DFT results

Within PW91, Ca₄ZnO₅ [R3̄m] is found to have an electron effective mass of 0.55 electron masses.